Computed values

[r2SCAN+rVV10] orthorhombic calcium zirconate (010) deposited on monoclinic Y2MoO6(100): ideal work of separation (W_sep) = 1.76 J/m^2, minimum atom–atom distance between film and substrate = 2.28 Å, interfacial dipole = -0.390 eV
[HSE06 + SOC] InAs0.875Sb0.125/InP on InAs(001): conduction band offset (InP relative to InAs0.875Sb0.125) = 0.452 eV, valence band offset (InAs0.875Sb0.125 relative to InP) = 0.420 eV, calculated energy gap of InAs0.875Sb0.125 = 0.136 eV, calculated energy gap of InP = 1.01 eV
[r2SCAN meta-GGA] tetragonal Ni9Ge2Si (space group P4/mmm): calculated density = 8.98 g/cm3, signed distance to the hull of all other phases (positive above) = 0 meV/atom, E_coh per atom = 4.83 eV/atom, density of states at the Fermi level = 0.49 per eV per atom
[r2SCAN+rVV10] Pm-3m FeCo(110) on Fm-3m LiBr(100): minimum atom–atom distance between film and substrate = 2.73 Å, interfacial dipole = 1.55 eV
[r2SCAN meta-GGA] rhombohedral Ti3NbC3H (space group R3m): ΔEf = -0.88 eV/atom
[r2SCAN+rVV10 with HSE06 band edges] W(110) on ZrO2(110) (polar orthorhombic hafnia structure): electron Schottky barrier = 1.73 eV
[r2SCAN with HSE06 band edges] Lu5Si3 deposited on silicon(111): electron Schottky barrier = 0.177 eV, hole Schottky barrier = 0.942 eV
[r2SCAN meta-GGA] tetragonal Ru3ZnGaAl (space group P4mm): shear elastic modulus = 101 GPa, E = 262 GPa
[r2SCAN+rVV10] rutile-type ruthenium dioxide (110) deposited on cubic cadmium fluoride (110), coincidence cell 2: minimum atom–atom distance between film and substrate = 2.06 Å, interfacial dipole = 1.26 eV
[r2SCAN+rVV10] monoclinic zinc metasilicate (110) deposited on silicon carbide (110) (F-43m): ideal work of separation (W_sep) = 2.35 J/m^2, minimum atom–atom distance between film and substrate = 1.63 Å, interfacial dipole = 0.464 eV
[r2SCAN+rVV10] orthorhombic dinickel silicide (001) deposited on tetragonal tellurium dioxide (100): minimum atom–atom distance between film and substrate = 1.59 Å, interfacial dipole = 0.426 eV
[r2SCAN+rVV10 with HSE06 band edges] rhombohedral La4Ti3O12(10-14)/tetragonal AlInP2(001) [zincblende (100)] heterojunction: valence band offset (La4Ti3O12 relative to AlInP2) = -2.75 eV, conduction band offset (La4Ti3O12 relative to AlInP2) = -0.440 eV
[r2SCAN+rVV10 with HSE06 band edges] NaCl-type potassium iodide (100)/orthorhombic SrCaSn(100) heterojunction: valence band offset (KI relative to SrCaSn) = -3.28 eV, conduction band offset (KI relative to SrCaSn) = 0.807 eV
[r2SCAN+rVV10 with HSE06 band edges] orthorhombic calcium chloride (010)/tetragonal gold(I) iodide (001) heterojunction, coincidence cell 2: valence band offset (CaCl2 relative to AuI) = -3.56 eV, conduction band offset (CaCl2 relative to AuI) = 1.38 eV
[r2SCAN+rVV10] Pnma SrZrO3(010) on F-43m GaAs(100), fit 2: ideal work of separation (W_sep) = 1.33 J/m^2, minimum atom–atom distance between film and substrate = 1.88 Å, interfacial dipole = -0.832 eV
[r2SCAN+rVV10] Al2Si3C4O (space group Cmc21), partner: Ag(111): Wad on Ag(111) (r²SCAN+rVV10) = 0.92 J/m^2, adhesion-to-cohesion ratio for contact with silver (111) at the r²SCAN-rVV10 level = 0.39, r2SCAN+rVV10 interfacial energy with Ag(111) = 1.43 J/m^2